Simulation summary

According to harmonic transition-state theory on optB88-vdW//rev-vdW-DF2, the reaction CH3CCHCCH3* → CH3CCHCCH2* + H* on Al-terminated θ-CuAl2(001) precovered with 10.9 O per nm² (1.46 nm² cell) (remark: the same calculation in rev-vdW-DF2 missed its lab check on clean surfaces' barriers; the surface itself rearranges; the layer has a lower arrangement that the search missed; the barrier may be too high, as the path starts above the reactants' lowest state; the layer rearranges into a higher form than its reference, and a lower one may exist; may include a further rebuilding of the surface) has a log10 of the forward rate constant in s⁻¹ (200 °C) of -5.3, a log10 of the forward rate constant in s⁻¹ (300 °C) of -2.2 and a log10 of the forward rate constant in s⁻¹ (400 °C) of 0.0.
According to scalar-relativistic CCSD(T), an isolated N⁰–Ne⁰ atom pair (lowest-energy state found, with respect to the isolated atoms) (remark: not checked against measurements) has an interaction energy (0.3 Å apart) of 769.0 eV, an interaction energy (0.35 Å apart) of 539.7 eV, an interaction energy (0.4 Å apart) of 382.7 eV, an interaction energy (0.45 Å apart) of 274.5 eV, an interaction energy (0.5 Å apart) of 199.1 eV and an interaction energy (0.6 Å apart) of 108.1 eV.
At the r2SCAN+rVV10 with HSE06 band edges + a hydrogenic model with r2SCAN's band mass level, P_Te in monoclinic arsenic telluride (Wyckoff position 4i, 3-fold coordinated by As at 2.80 Å on average, chemical potentials chosen to minimize the formation energy, μ_P = 0 eV and μ_Te = -0.01 eV referenced to the elements) (remark: not converged with the cell's size; not checked against measurements) shows a formation energy with Fermi level at valence band top (charge 0) of 1.05 eV.
According to DFT-LDA, wurtzite AlN with B on 4.17% of the cation sites (stress-free, one quasi-random Al46B2N48 cell, single domain) (remark: not checked against measurements) has a piezoelectric constant e33 of 1.62 C/m², a piezoelectric constant e31 of -0.65 C/m², a piezoelectric constant e15 of -0.33 C/m² and a piezoelectric constant e31,f of a clamped film of -1.14 C/m².
According to CCSD(T)//ωB97X-D3(BJ), the gas-phase ion-pair dissociation e⁻ + GaH2Cl → GaHCl⁺ + H⁻ + e⁻ (remark: not checked against measurements) has a thermochemical threshold energy at 0 K of 10.16 eV.
According to r2SCAN meta-GGA, Au on Hf's site in monoclinic HfO2 (space group P21/c) (charge -1) has a Bader charge of O (mean over 2 atoms 2.0 Å from the defect's centre, the lower in value of 2 sorts there) of -1.18 e, a Bader charge of O (mean over 2 atoms 2.0 Å from the defect's centre, the higher in value of 2 sorts there) of -1.11 e, a Bader charge of O (one atom 2.9 Å from the defect's centre) of -1.23 e, a Bader charge of O (mean over 3 atoms 3.0 Å from the defect's centre) of -1.30 e, a Bader charge of Hf (one atom 3.0 Å from the defect's centre) of 2.64 e and a Bader charge of O (one atom 3.1 Å from the defect's centre) of -1.30 e.
At the r2SCAN+rVV10 level, the etch step HBr(g) → Br (on 2 Zn) + H (on 1 O) (HBr splitting its H-Br bond, starting over In and O) on bare a-InGaZnO4 (lateral cell area of 1.16 nm²) (remark: one patch of a glass that a learned potential made) shows a zero-point correction to the reaction energy (from the separated reactants to the product) of 0.18 eV.
At the B2GP-PLYP-D3(BJ)//ωB97X-D3(BJ) level, the gas-phase dissociative ionization e⁻ + PH2(NEtMe) → PH2 + NEtMe⁺ (rearranged) + 2 e⁻ (remark: not checked against measurements) shows a thermochemical threshold energy at 0 K of 7.90 eV.
According to rev-vdW-DF2, the elementary step SiClI2* → SiClI* + I* at the Ni/Si-terminated (111) surface of NiSi has a Si-I distance in the transition state (breaking bond) of 3.26 Å, a magnitude of the transition state's imaginary frequency (rigid slab) of 65 cm-1, a net Bader charge on the adsorbate in the transition state of -0.23 e and a zero-point correction to the forward barrier of -0.01 eV.
According to ωB97M-V//ωB97X-D3(BJ), the gas-phase dissociation RhCp(CO)(NMe3)⁺ → Rh(CO)(NMe3)⁺ + Cp (remark: not checked against measurements; a ground state's spin is unsure) has a dissociation energy at 0 K of 3.44 eV.
According to RPBE on rescaled PBEsol geometries, the (2 -1 1) surface of RuAl (space group Pm-3m) (unreconstructed, vicinal to Al-ended (100), lowest-energy edge termination in PBEsol at midway chemical potentials, whose least coordinated atom is Al with 6 neighbours, stoichiometric) (remark: not checked against measurements) has a surface energy (chemical potentials midway between the pure elements' limits) of 1.79 J/m2.
At the HSE06 hybrid DFT level, P on F's site in CaF2 (space group Fm-3m) shows a distance from the P atom to its nearest neighbour, F (charge +6) of 1.60 Å, a displacement of the P atom from the lattice site (charge +6) of 0.00 Å, a distance from the P atom to its nearest neighbour, F (charge +4) of 1.65 Å, a displacement of the P atom from the lattice site (charge +4) of 1.94 Å, a distance from the P atom to its nearest neighbour, F (charge +2) of 1.72 Å and a displacement of the P atom from the lattice site (charge +2) of 0.24 Å.
According to DFT (PBEsol), Rh_Co in cobalt monosilicide (space group P2_13) (remark: not checked against measurements) has a formation energy relative to that of Rh's most stable site (extreme Co-rich limit, where a native defect costs no energy) of 0.00 eV, a formation energy relative to that of Rh's most stable site (extreme Si-rich limit, where a native defect costs no energy) of 0.00 eV and a formation energy relative to that of Rh's most stable site (chemical potentials midway between their two extremes) of 0.00 eV.
At the PBEsol + Landauer transport level, F at the (221)[1-10] Σ9 STGB of fcc Cu (sitting substitutionally on Cu positions, solute excess counted as 5.21 solute atoms per nm²) (remark: the same calculation in r2SCAN missed its lab check on pure metals' clean boundaries; the solute changed the boundary's structure) shows a specific resistance added to the clean boundary's of 0.5 fΩ m², a specific resistance of 0.746 fΩ m², a mean electron reflection probability of 46.0 % and a Landauer conductance per area of 0.6166 ×10¹⁵ S/m².
According to scalar-relativistic r2SCAN, an isolated Fe⁰–Pb⁰ atom pair (lowest-lying state found, rV(r)/(Z_1Z_2) in atomic units) (remark: not checked against measurements) has a screening function (0.8 Å apart) of 0.0124 and a screening function (0.9 Å apart) of 0.00865.
At the r2SCAN meta-GGA level, an In atom (neighbours O at 2.07, 2.08, 2.10, 2.18, 2.29 and 2.54 Å; nearest metal Zn at 3.06 Å; 4.94 Å from the defect) at an O vacancy (charge +1; the missing O was bonded to 1 In, 1 Ga and 2 Zn; nearest metals Ga at 1.8 Å, In at 2.3 Å, Zn at 2.3 Å, Zn at 2.5 Å and Zn at 3.4 Å) in non-crystalline In–Ga–Zn oxide with [In]:[Ga]:[Zn] = 4:1:1 (remark: a learned potential made the glass; it may ionize in a larger cell; this form is never the stable one in HSE06) shows a net s spin on the atom (in its PAW sphere) of 0.005 electrons, a net p spin on the atom (in its PAW sphere) of 0.004 electrons and a net d spin on the atom (in its PAW sphere) of 0.001 electrons.
According to B2GP-PLYP-D3(BJ)//ωB97X-D3(BJ), the gas-phase dissociative ionization e⁻ + SnMe(CF3) → SnMe⁺ + CF3 + 2 e⁻ (remark: not checked against measurements) has a thermochemical threshold energy at 0 K of 9.16 eV.
At the rev-vdW-DF2 level, the reaction MoH2Cp2* + O* → MoH2(cyclo[CCHCHCHCH])(Cp)* + OH* on Mo(321) (remark: this method puts whole depositions too far uphill) shows a reaction energy (each species adsorbed separately) of -0.70 eV.
According to ωB97X-D3(BJ), gaseous AsO2Cl (name: chlorodioxoarsenic) has a As-O distance (center to ligand) of 1.596 Å, a As-Cl distance of 2.106 Å, a smallest Cl-As-O angle of 112 degrees, a largest Cl-As-O angle of 113 degrees and a O-As-O angle of 135 degrees.
According to B2GP-PLYP-D3(BJ)//ωB97X-D3(BJ), the gas-phase dissociative electron attachment e⁻ + MoCpF2 → MoCpF⁻ + F (remark: not checked against measurements; a ground state's spin is unsure; spin-contaminated) has a thermochemical threshold energy at 0 K of 4.09 eV.
According to HSE06 hybrid DFT, a regular Si atom (as a self-trapping site) near the interface of monoclinic HfO2(001) on amorphous SiO2 (0.6 Å into the amorphous SiO2 from interface 1, at a site bonded to 4 O) (remark: one site in one model; the carrier is trapped on other atoms nearby) has a net spin moment (charge state -1) of 1 μB and a largest Hirshfeld spin of one atom, on Hf (charge state -1) of 0.44 μB.
According to ωB97X-D3(BJ), gaseous InOI⁺ (doublet, rearranged, cation of: iodooxoindium) has a zero-point energy of 0.060 eV.
According to LAK on r2SCAN geometries, an O atom (bonded to 1 In, 2 Ga and 1 Zn; 2.83 Å from the defect) at an O vacancy holding one H (charge +1; as H on metal; the missing O was bonded to 2 In and 1 Ga; nearest metals Ga at 1.6 Å, In at 2.1 Å, In at 2.9 Å, In at 3.1 Å and Ga at 3.2 Å) in non-crystalline In–Ga–Zn oxide with [In]:[Ga]:[Zn] = 4:2:3 (remark: such values missed their lab check; a learned potential made the glass; the sign means little, as η is near 1) has a quadrupole coupling C_Q of ¹⁷O of 3.48 MHz.
At the transition-state theory on HSE06-D3(BJ)//r2SCAN+rVV10 level, the reaction SnCl4 → SnCl3* + Cl* on amorphous Al2O3 with 7.2 OH per nm² (1.11 nm² cell, gas at 10 Pa) (remark: r2SCAN+rVV10 missed its lab check on sticking probabilities; one patch of a glass that a learned potential made; other bonds change too; the product can fall back, so it assumes a further step that takes 1 s; the slab has a lower form; with estimated vibrations) shows a log10 of the net rate per site in s⁻¹, ignoring competing reactions (150 °C) of -6.7, a log10 of the net rate per site in s⁻¹, ignoring competing reactions (250 °C) of -5.7, a log10 of the net rate per site in s⁻¹, ignoring competing reactions (350 °C) of -6.3 and a log10 of the net rate per site in s⁻¹, ignoring competing reactions (450 °C) of -7.5.
According to a mean-field microkinetic model on rev-vdW-DF2 (worse than guessing on published processes), thermal ALD of IrAl on Al/Ir-terminated IrAl(110) from Ir(C2H4)2Cp, then AlCl3, then H2 (doses: 10 Pa for 2 s then 100 Pa for 10 s then 100 Pa for 10 s, with 5 s purges) (remark: this model missed its lab check; the model has no sink for the precursor's carbon, so any that stays limits growth; no sign that the precursor is stable; rests on which adsorbates are assumed to crowd each other; the precursor may go on decomposing, so the real window may end far lower; the film may be impure) has a highest temperature of the ALD window (scanned from 50 to 400 °C) of 300 °C.
According to B2GP-PLYP-D3(BJ)//ωB97X-D3(BJ), the gas-phase reaction e + CoCl3 → CoCl2 + Cl⁺ + 2e (remark: not checked against measurements) has a thermochemical threshold energy at 0 K of 14.53 eV.
At the transition-state theory on rev-vdW-DF2//r2SCAN+rVV10 (no better than guessing on published processes) level, the initial uptake of tricarbonyl(trimethylenemethane)ruthenium after the inhibitor butanethiol (100 Pa; a full layer wherever it stays) on bare TiN(100) versus amorphous SiO2 with 4.1 OH per nm² (precursor at 10 Pa) (remark: this method missed its lab check on sticking probabilities; first steps on ideal surfaces, not a film's selectivity; one patch of a glass that a learned potential made; the limits are for a further step that takes 1 s or no time; the reference surface relaxed to a lower form; the slab has a lower form; this approach missed its lab check on selectivity; uptake on TiN(100) may be too low) shows a lower limit of log10 of the uptake rate on TiN(100) over that on SiO2 (250 °C) of -47.6, a lower limit of log10 of the uptake rate on TiN(100) over that on SiO2 (350 °C) of -40.1, a upper limit of log10 of the uptake rate on TiN(100) over that on SiO2 (250 °C) of -45.2 and a upper limit of log10 of the uptake rate on TiN(100) over that on SiO2 (350 °C) of -36.0.
At the PBE0-D3(BJ)/SMD//B3LYP-D4 level, the aqueous reaction HF + H8O12Si4 (SMILES O[Si]1(O)O[Si](O)(O)O[Si](O)(O)O[Si](O)(O)O1) → Si(OH)3(OSi(OH)2(OSi(OH)2(OSiF(OH)2))) (solutes in molecular (undissociated) form, 1 M in pure water, implicit solvation only) (remark: checked against only a few measurements; the continuum hydrates HF too weakly) shows a Gibbs energy of reaction at 25 °C of -16.8 kJ/mol.
According to RPBE at r2SCAN's lattice, C_Si in 4H-silicon carbide (4H polytype, charge 0, C3v symmetry, local vibrational mode: the highest of 3, mostly of atoms other than the defect's C, in a phonon gap) (remark: its lab check passed, but had no case like this) has a harmonic wavenumber of 722 cm-1.
According to DFT (PBEsol), monoclinic (P21/c) ZrO2 with Gd on 6.25% of the cation sites, Sc on 6.25% of the cation sites and compensating vacancies on 3.12% of the O sites (stress-free, one quasi-random Zr28Gd2Sc2O62 cell) (remark: not checked against measurements) has a mean optical permittivity of 5.14.
At the optB88-vdW//r2SCAN+rVV10 level, the reaction C4H12NOSi* + H2 → C4H13NOSi + H* at a full inhibitor layer of bis(dimethylamino)dimethylsilane (bound by SiMe2(NMe2)2 + H* → SiC4H12N* + C2H7N; 2.0 per nm²) on a-TiO2 slab with 4.1 surface OH per nm² (lateral cell area: 1.46 nm²) (remark: r2SCAN+rVV10 missed its lab check on layers' densities and losses; one patch of a glass that a learned potential made) shows an activation barrier (from the adsorbed state) of 1.82 eV, a transition-state energy (relative to the separated reactants) of 1.73 eV, a reaction energy (from the separated reactants to the adsorbed products) of 1.58 eV, a reaction energy (from the separated reactants to the separated products) of 2.75 eV and a desorption energy of the gaseous product of 1.17 eV.
At the HSE06 (relaxed in HSE06) level, a single N-for-O substitution in an amorphous oxide with cation composition In:Ga:Zn = 2:1:1 (at an O position whose bonds measured 1.83 and 1.88 Å to Ga and 2.12 Å to In before the defect was introduced) (remark: a learned potential made the glass; not checked against measurements, and a related check on crystals missed; one site in one model) shows an effective correlation energy U of -0.25 eV.